{"compound": "tetragonal Ag2 Ga1 In1 Te4", "space_group": "I4̄", "method": "r2SCAN+rVV10", "elongation of the equilibrium crystal habit": 1.17, "flatness of the Wulff construction": 1, "percentage area of the main crystallographic form in the equilibrium habit [%]": 41, "weighted surface energy of the Wulff shape [J/m2]": 0.41, "ΔEf (5 nm particle) [eV atom⁻¹]": -0.205, "degree of sphericity of the equilibrium crystal habit": 0.93}
{"compound": "AgCu2TaS4", "space_group": "P-42m", "method": "hybrid DFT (HSE06)", "calculated energy band gap [eV]": 2.86}
{"compound": "LTT La₂CoO₄", "method": "hybrid DFT (HSE06)", "magnetic moment [Bohr magnetons per atom]": 0.00}
{"compound": "orthorhombic potassium zinc orthophosphate", "space_group": "Pna2₁", "method": "r2SCAN+rVV10", "magnetic moment [Bohr magnetons per atom]": 0.00}